At the MACE-MPA-0 (machine-learned potential) level, Ag substituting for Rh in CeRh2Si2 (I4/mmm) (1 in 10) shows an energy of substitution of 2.07 eV. At the r2SCAN level, a Ga_Sn center in In2O6SnSr (R3) (1/4 substitution) shows an energy of substitution of 2.09 eV. According to LDA, a Mn_Cr center in Al5Cr (C2/c) (1/6 substitution) (remark: doubtful: it includes the strain energy of another functional's geometry) has an energy of substitution of 0.02 eV. At the r2SCAN level, a Co_Pt center (4-fold site) in Ba2CuGe4Pt3 (C222) (1/9 substitution) shows an energy of substitution of 1.77 eV. At the PET-OMat-S (machine-learned potential) level, a Sr_K center in orthorhombic KNbO3 (1/6 substitution) shows an energy of substitution of -2.20 eV. According to MACE-MPA-0 (machine-learned potential), a Ga_Ge center in Ag2GeSe4Zn (I-4) (1/5 substitution) has an energy of substitution of -0.69 eV. At the GAM level, Zn substituting for Al (next to 4 Al, 2 Nb and 6 Ti) in Ti2NbAl3 (Cmmm) (1 in 18) shows an energy of substitution of 0.66 eV. According to r2SCAN, an In_Ag center (10-fold site) in Ag8Ga4Sr (P-1) (1/16 substitution) has an energy of substitution of 0.23 eV.